Calculated properties

Ca4Rh2Zn3 (C2/m)
functional: DFT-r2SCAN
C11: 65.7 GPa
C12: 40.6 GPa
C13: 25.2 GPa
C22: 82.5 GPa
C23: 33.0 GPa
C33: 63.6 GPa

B1 Mg1 Y1 (Cmcm)
functional: DFT-r2SCAN
C44: 52.5 GPa
C55: 49.1 GPa
C66: 61.5 GPa

filled skutterudite ThPt4Ge12
functional: DFT-r2SCAN
C11: 191 GPa
C12: 92.1 GPa
C44: 24.8 GPa

Ca3 Ni2 P4 Zn2 (P-3m1)
functional: DFT-r2SCAN
C11: 176 GPa
C12: 59.2 GPa
C13: 44.4 GPa
C33: 124 GPa
C44: 41.4 GPa
C14: -3.7 GPa

Au1 Pd1 Zn6 (P4/mmm)
functional: DFT-r2SCAN
C11: 150 GPa
C12: 117 GPa
C13: 109 GPa
C33: 153 GPa
C44: 57.1 GPa
C66: 62.4 GPa

Fe1 La1 N4 Zr2 (Cmcm)
functional: DFT-r2SCAN
C44: 93.7 GPa
C55: 95.9 GPa
C66: 116 GPa

P3 S2 Sn1 Y6 (C2/m)
functional: DFT-r2SCAN
C44: 82.4 GPa
C55: 49.4 GPa
C66: 43.0 GPa
C15: 19.0 GPa
C25: -11.0 GPa
C35: -5.7 GPa

calcite-type zinc(II) carbonate
functional: DFT-r2SCAN
C11: 267 GPa
C12: 119 GPa
C13: 83.6 GPa
C33: 165 GPa
C44: 45.1 GPa
C14: 8.4 GPa

Ir2 O1 Ti4 (Fd-3m)
functional: DFT-r2SCAN
C11: 373 GPa
C12: 146 GPa
C44: 80.3 GPa

Mg3Ga8 (C2/m)
functional: DFT-r2SCAN
C11: 84.6 GPa
C12: 44.1 GPa
C13: 48.0 GPa
C22: 83.6 GPa
C23: 41.9 GPa
C33: 83.6 GPa

Na1 P2 Pt1 Rb1 (Cmcm)
functional: DFT-r2SCAN
C11: 60.3 GPa
C12: 21.9 GPa
C13: 9.4 GPa
C22: 65.9 GPa
C23: 32.1 GPa
C33: 42.6 GPa

N3 Nb2 (Pnma)
functional: DFT-r2SCAN
C11: 592 GPa
C12: 178 GPa
C13: 246 GPa
C22: 638 GPa
C23: 207 GPa
C33: 464 GPa

As1 La1 O3 (P21/c)
functional: DFT-r2SCAN
C46: -13.6 GPa

Ba4Ag3In (Pmm2)
functional: DFT-r2SCAN
C11: 29.4 GPa
C12: 19.1 GPa
C13: 17.2 GPa
C22: 42.3 GPa
C23: 15.6 GPa
C33: 30.6 GPa

Hf2 N4 Sr1 Zn1 (Cmcm)
functional: DFT-r2SCAN
C44: 96.3 GPa
C55: 109 GPa
C66: 75.6 GPa

Ag4 Au2 Sr1 (Cmmm)
functional: DFT-r2SCAN
C44: 31.4 GPa
C55: 33.3 GPa
C66: 31.4 GPa

Ge2 Ti8 V1 (C2/m)
functional: DFT-r2SCAN
C11: 166 GPa
C12: 106 GPa
C13: 52.8 GPa
C22: 151 GPa
C23: 91.3 GPa
C33: 203 GPa

C10H13O11Pr (P-1)
functional: r2SCAN+rVV10
C24: 1.2 GPa
C25: 1.6 GPa
C26: 3.1 GPa
C34: 1.3 GPa
C35: 4.1 GPa
C36: 5.7 GPa

NaZr2TiF11 (C2/m)
functional: r2SCAN+U
C11: 131 GPa
C12: 15.9 GPa
C13: 56.2 GPa
C22: 122 GPa
C23: 46.4 GPa
C33: 144 GPa

Cu2 Na2 O6 Te1 (C2/m)
functional: DFT-r2SCAN
C46: 3.3 GPa

AgZnInTe3 (Cm)
functional: r2SCAN+rVV10
C46: -5.0 GPa

As1 Sc4 Se4 (I4/m)
functional: DFT-r2SCAN
C16: -12.2 GPa

C12H26Cl4N2O2Pt (P-1)
functional: r2SCAN+rVV10
C24: 1.1 GPa
C25: 0.3 GPa
C26: -0.5 GPa
C34: -0.2 GPa
C35: -0.6 GPa
C36: 0.4 GPa

B6 C3 Nb7 (Cmmm)
functional: DFT-r2SCAN
C11: 587 GPa
C12: 134 GPa
C13: 177 GPa
C22: 600 GPa
C23: 162 GPa
C33: 530 GPa